Simulation summary

compound; symmetry; functional; result
Sr2Ir3Zn2; C2/m; r²SCAN; "4d-projected local density of states at the Fermi level per eV per strontium atom 0.16; 5d-projected local density of states at the Fermi level per eV per iridium atom 0.44; 3d-projected local density of states at the Fermi level per eV per zinc atom 0.007"
Sr5Ca2Sn3N2; Cmmm; r²SCAN; "Sn 5s orbital occupancy per atom 1.7; occupied Sn 5s band center relative to the Fermi level -7.10 eV; Sn 5p orbital occupancy per atom 3.8; occupied Sn 5p band center relative to the Fermi level -1.75 eV; N 2p orbital occupancy per atom 4.9; occupied N 2p band center relative to the Fermi level -1.93 eV"
RbCa2IO6; Pnnm; r²SCAN shifted to the HSE06 gap; "direct absorption edge (α = 1 μm⁻¹) 5.39 eV; calculated energy difference ΔE (absorption onset minus band gap) 0.70 eV; direct absorption edge (α = 10 μm⁻¹) 5.92 eV; direct absorption coefficient at 589 nm 0.00 per μm; theoretical maximum power conversion efficiency of a 0.5 μm thick solar cell from direct absorption 0.0 %"
Cr2O2(PO4)(P2O7); P21/c; r²SCAN+U; "avg. Bader charge (Cr) 2.27 e; avg. Bader charge (P) 3.89 e; avg. Bader charge (O) -1.25 e"
SrLaAuSn; F-43m; r²SCAN; "Bader volume averaged over Sr sites 19.6 Å^3; Bader volume averaged over La sites 25.0 Å^3; Bader volume averaged over Au sites 34.5 Å^3; Bader volume averaged over Sn sites 40.4 Å^3"
CuPd3F9; Cc; r²SCAN; "B/G ratio 1.93; speed of sound (longitudinal) 3.21 km/s; speed of sound (transverse waves) 1.78 km/s; average elastic wave velocity v_m 1.98 km/s; θ_Debye 240 K; κ_min 0.63 W/(m K)"
SnCl4·8H2O; C2/c; HSE; calculated energy gap 5.03 eV
HfAuGa2; P4/mmm; r²SCAN; "avg. Bader charge (Hf) 1.52 e; avg. Bader charge (Au) -1.18 e; avg. Bader charge (Ga) -0.17 e"
NaU2Se6; Immm; r²SCAN+rVV10; ΔH_f -1.30 eV atom⁻¹
La4GePSe2; P2/m; r²SCAN+rVV10; calculated energy gap 0.00 eV
CsPH2; Imm2; r²SCAN with spin–orbit coupling; "valence-band spin splitting Δ_v 0.00 meV; spin-orbit-induced spin splitting in the conduction band 0.00 meV"
VMoRh6; P4/mmm; r²SCAN; "imaginary part of the interband dielectric function at 3 eV 25; imaginary part of the interband dielectric function at 5 eV 5.7"
Ti6GaAs2; P-62m; r²SCAN; "Bader volume averaged over Ti sites 12.4 Å^3; Bader volume averaged over Ga sites 22.1 Å^3; Bader volume averaged over As sites 24.3 Å^3"
CaVF4; I41md; r²SCAN+U; μ_0M 0.41 T
Sc3Bi2Se; C2/m; r²SCAN+rVV10; "perceptual lightness L* 70; a* -1; b* coordinate in CIELAB colour space -2; C*_ab 2"
Sc2Ti4Ge3C3; C2/c; r²SCAN; volume per atom 14.2 A^3/atom
CaCoN; P4/mmm; r²SCAN; "elastic constant C11 154 GPa; elastic constant C12 56.3 GPa; elastic constant C13 26.0 GPa; elastic constant C33 500 GPa; elastic constant C44 32.4 GPa; elastic constant C66 70.0 GPa"
Pd5P; C2/m; r²SCAN; density of states at the Fermi level 0.46 per eV per atom
Cs2Al2O(OH)6; Aea2; r²SCAN shifted to the HSE06 gap; "RI (long-wavelength limit) 1.56; optical dielectric constant 2.42; real part of the complex refractive index at 589 nm 1.57; birefringence in the long-wavelength limit 0.007; Δn at 589 nm 0.007; Abbe coefficient 67"
DyCo3B2; P6/mmm; r²SCAN; "imaginary part of the interband dielectric function at 3 eV 12; imaginary part of the interband dielectric function at 5 eV 8.9"
Ti8PdAg3; P4/mmm; r²SCAN; "reflectance at 450 nm 59 %; reflectance at 550 nm 61 %; reflectance at 633 nm 61 %; reflectance at 650 nm 61 %"
Li2MgUS4; P2/m; r²SCAN shifted to the HSE06 gap; "calculated energy difference ΔE (absorption onset minus band gap) 0.33 eV; direct absorption edge (α = 10 μm⁻¹) 2.70 eV; direct absorption coefficient at 589 nm 0.00 per μm; theoretical maximum power conversion efficiency of a 0.5 μm thick solar cell from direct absorption 11.6 %"
NbFeCoIn; F-43m; r²SCAN; volume per atom 14.8 A^3/atom
MgHg2Cl6; P-1; r²SCAN+rVV10; "distance to the convex hull 35 meV atom⁻¹; cohesive energy per atom 2.51 eV atom⁻¹; volumetric mass density 4.74 g/cm³; ΔH_f (incl. SOC) -1.266 eV atom⁻¹"
KCd4V3O12; Cc; r²SCAN; "avg. Bader charge (K) 0.87 e; avg. Bader charge (Cd) 1.40 e; avg. Bader charge (V) 2.26 e; avg. Bader charge (O) -1.10 e"
Y3Mg3PdCu2; P-62m; r²SCAN; "Cu quadrupolar coupling magnitude 12.6 MHz; highest Cu NQR frequency 6.30 MHz"
Sr2Ni3CuSb4; P-4m2; r²SCAN; "shear elastic modulus 31.4 GPa; E-modulus 83.4 GPa; Poisson's ratio σ 0.33; volumetric mass density 7.13 g/cm³; hydrostatic bulk modulus 80.3 GPa; universal anisotropy 0.03"
AgInO(SeO4); C2/c; r²SCAN; "Ag 4d orbital occupancy per atom 9.9; DOS-weighted average of E − E_VBM over occupied Ag 4d states -1.37 eV; In 5s orbital occupancy per atom 0.6; DOS-weighted average of E − E_VBM over occupied In 5s states -5.77 eV; In 5p orbital occupancy per atom 0.7; DOS-weighted average of E − E_VBM over occupied In 5p states -4.78 eV"
Ca2AcUO6; R3; r²SCAN+U; "energy separation to the next valence band of the same spin 1.34 eV; energy separation between the spin-up and spin-down valence-band maxima 1.29 eV"
ErMn2; P63/mmc; r²SCAN; "highest spin magnetic moment μ_spin in any atom-centred sphere with 4f moments left out 3.83 Bohr magnetons; E(best non-AM order) − E(best AM order) -57 meV per magnetic atom"
LiTl2PaS4; P2/m; r²SCAN+rVV10; "distance to the convex hull 0.0 meV atom⁻¹; cohesive energy per atom 4.45 eV atom⁻¹; volumetric mass density 6.55 g/cm³; ΔH_f (incl. SOC) -1.229 eV atom⁻¹"
ScZr2Pd2; P4/mbm; r²SCAN; "avg. Bader charge (Sc) 1.19 e; avg. Bader charge (Zr) 1.32 e; avg. Bader charge (Pd) -1.92 e"